compound & case & method & remark & result \\
\hline
Si$_2$H$_6$* dissociation into SiH$_3$SiH$_2$* + H* on the Ir(211) surface at an acac coverage of 1.6 nm⁻² & 1.82 nm² cell, acac: acetylacetonate & optB88-vdW//rev-vdW-DF2 & the same calculation in rev-vdW-DF2 missed its lab check on clean surfaces' barriers; it may split as it lands; the layer has a lower arrangement that the search missed; the search may have missed a lower arrangement of the layer; the saddle is mainly another motion than the bond's breaking; a reactant or product has no intact minimum & activation energy (E$_a$) relative to the adsorbed reactant state 0.05 eV \\
gallium dangling bond back-bonded to three nitrogen atoms near the interface of SiO$_2$ on polar Al$_{0.25}$Ga$_{0.75}$N faces & 0.6 Å into the Al0.25Ga0.75N from interface 1, the metal face, (0001), of Al0.25Ga0.75N against SiO2, total charge 0, reaction: Ga• + H2 → Ga-H + H & RPBE & one path at one site in one model; not checked against measurements & reaction energy referenced to isolated reactants, with the products fully separated 1.53 eV \\
the aqueous reaction NH2OH + SiH(OH)(SiH3)2 → SiH(OH)(ONH2)(SiH3) + SiH4 & undissociated molecules at 1 mol/L in pure water, no explicit solvent & DLPNO-CCSD(T)/CBS//B3LYP-D4 plus ωB97M-V/SMD solvation & checked against only a few measurements & Gibbs free energy of reaction at 25 °C -96.8 kJ mol⁻¹ \\
CHC(O)CHCO* → CC(O)CHCO* + H* on Rh(100) & - & RPBE//rev-vdW-DF2 & - & activation energy (E$_a$) relative to the adsorbed reactant state 0.53 eV \\
orthorhombic antipolar HfO$_2$ (space group No. 61, Pbca) containing tin on 6.25% of its cation sites & film constrained in plane to the (111) net of the polar phase, biaxially strained by -2%, own lowest-energy orientation, alloy modeled by one Hf$_{30}$Sn$_2$O$_{64}$ SQS & LDA & not checked against measurements & ΔE vs. polar Pca21 film -26.2 meV per formula unit \\
a-In-Ga-O (cation ratio In:Ga = 3:1) & In atom (neighbours O at 2.06, 2.09, 2.18, 2.24 and 2.28 Å; nearest metal Ga at 3.03 Å; 2.2 Å from the defect) at an O vacancy with one H 3.9 Å away (charge 0; as H on metal; the missing O was bonded to 1 In and 2 Ga; the metals nearest to the vacant site are Ga at 1.4 Å, In at 2.2 Å, In at 2.5 Å, In at 2.6 Å and In at 3.6 Å) & LAK on r²SCAN geometries & not checked against measurements; a learned potential made the glass; the isotropic part lacks core polarization; this form is never the stable one in HSE06 & Fermi contact term for ¹¹⁵In 373 MHz; smallest-magnitude eigenvalue of the In-115 hyperfine matrix 346 MHz; principal ¹¹⁵In hyperfine coupling constant of intermediate magnitude 347 MHz; strongest principal hyperfine coupling to the indium-115 nucleus 425 MHz \\
the gas-phase protolysis Sc(Me-amd)3 + H2O2 → Sc(Me-amd)2(OOH) + HMe-amd & HMe-amd: N,N'-dimethylacetamidine, Me-amd: N,N'-dimethylacetamidinate & PBE0-D3(BJ)//ωB97X-D3(BJ) & the same calculation in ωB97M-V missed its lab check on transition metals' reaction enthalpies & ΔH of reaction at 298 K -13.1 kJ mol⁻¹ \\
Al3 cluster adsorbed on monolayer MoTe$_2$ & best structure from the search, no reaction with the substrate & PBEsol & the same calculation in r2SCAN+rVV10 missed its lab check & E$_b$ = [n E$_{adatom}$/slab − E$_{cluster}$/slab − (n − 1) E$_{slab}$]/n 0.43 eV; ΔE for detaching one adatom to infinite separation on the surface 0.78 eV; energy per atom relative to the bulk metal 1.81 eV; per-atom atomisation energy of the adsorbed cluster into gas-phase atoms, leaving the clean slab 2.00 eV \\
single F-for-O substitution in a low-density model of amorphous InGaZnO$_4$ at 4.75 g/cm³ & - & DD-PBE0 & a learned potential made the glass; not checked against measurements & standard deviation over sites of the Fermi level, counted upwards from the conduction band minimum, at which the ion takes two electrons and parts into a neutral O vacancy and a distant ion (charge +1) 0.26 eV \\
4H-silicon carbide & Y$_{Si}$ center, Si(k) site, total magnetization 1 μ_B (q = 0) and 0 μ_B (q = -1) & HSE06 & such values missed their lab check & ΔE$_{rel}$ at q = 0, initial geometry q = -1 0.41 eV; Huang–Rhys factor in charge state 0, starting from the geometry of charge state -1 10; effective phonon energy ħΩ in charge state 0, along the 0/-1 configuration coordinate 34 meV; ΔE$_{rel}$ at q = -1, initial geometry q = 0 0.47 eV; Huang–Rhys factor in charge state -1, starting from the geometry of charge state 0 12; effective phonon energy ħΩ in charge state -1, along the 0/-1 configuration coordinate 35 meV \\
monoclinic hafnia & Rh$_{i}$ center, charge 0, spin 1/2, about C1 symmetry, nucleus: O with 3 Hf at 2.09 to 2.23 Å and 1 Rh at 2.11 Å, 2.11 Å from the atom with the most spin & HSE06 & this charge is never the stable one & ¹⁷O A$_{iso}$ -24.6 MHz; uniaxial hyperfine constant b of the oxygen-17 nucleus (A∥ = a + 2b) -9.82 MHz; e²qQ/h for ¹⁷O -2.75 MHz; asymmetry parameter of the electric-field-gradient (EFG) tensor 0.54; site spin magnetisation (Voronoi-cell integration) 0.055 electrons; local s-channel spin population (PAW-sphere projection) 0.003 electrons \\
In$_2$O$_3$ (amorphous) & O atom (bonded to 4 In; 2.97 Å from the defect) at an O vacancy (charge +2; the missing O was bonded to 4 In; nearest metals In at 2.2 Å, In at 2.6 Å, In at 2.7 Å, In at 2.8 Å and In at 3.6 Å) & r2SCAN & such values missed their lab check; a learned potential made the glass; includes a lasting rearrangement of the glass & C_Q(¹⁷O) -1.83 MHz; EFG tensor asymmetry 0.35 \\